Task: estimate the r2SCAN+D3(BJ) result for Se2Ti in P6_3mc, #186.
Answer: density 5.134 g/cc, ⟨d_NN⟩ 2.546 angstrom, a-axis lattice constant 3.536 angstrom, lattice parameter c 12.29 angstrom and minimum nearest-neighbour distance for Ti 2.544 angstrom
In the lab, Se2Ti (hexagonal, P-3m1) shows a density of 5.26 g/cm³.

Task: estimate the hybrid DFT (HSE06) result for 4H-SiC in P63mc (started as P63mc) (remark: doubtful: it includes the strain energy of another functional's geometry).
Answer: energy relative to the P3m1 phase -0.11 meV atom⁻¹

Task: estimate the PET-OMat-S (machine-learned potential) result for Cu4Mg3Sn in I4/mmm, #139 (remark: without LO-TO splitting).
Answer: maximum zone-center phonon frequency (no LO-TO splitting) 280 cm-1

Task: estimate the AM05 result for BaMoSe3 in Pm-3m, #221.
Answer: ΔH_f -0.84 eV atom⁻¹

Task: estimate the SevenNet-l3i5+D3(BJ) (machine-learned potential) result for Ba3Bi4Cu2Mg2 in P-3m1, #164 (+2% biaxial strain in (0001), no Poisson relaxation).
Answer: strain energy per atom 8.177 meV atom⁻¹ and avg. in-plane stress (+ = tension) 1.976 GPa

Task: estimate the DFT (r2SCAN) result for As4Hf3Rh4Ti in Pm, #6.
Answer: average distance from the As site to its 9 nearest neighbors 2.646 angstrom

Q: What does rMGGAC give for PbSnTe2 in Pmm2, #25?
A: The calculated bandgap energy is 0.57 eV.

Task: estimate the LDA+U result for KLaTe4 in P4/nbm (remark: without LO-TO splitting).
Answer: maximum zone-center phonon frequency (no LO-TO splitting) 174 cm-1

Task: estimate the hybrid DFT (HSE06) result for B3InN4 in Cm, #8.
Answer: calculated bandgap energy 1.52 eV

Q: What does hybrid DFT (HSE06) give for CoPt3Ni4 in Imm2 (-1% biaxial strain in the (100) plane)?
A: The calculated bandgap energy is 0.00 eV.

Task: estimate the DFT (LDA) result for HfS8Sn2Ti in P2/m, #10 (remark: doubtful: it includes the strain energy of another functional's geometry).
Answer: ΔH_f -1.05 eV atom⁻¹

Q: What does DFT (PBEsol) give for CoTa2 in I4/mcm, #140 ([110] axis strained uniaxially by -3%) (remark: doubtful: the average over energy may be far from the value at the Fermi level itself, and can even change the other way)?
A: The density of states within about 0.2 eV of the Fermi energy is 0.808 states/eV per atom.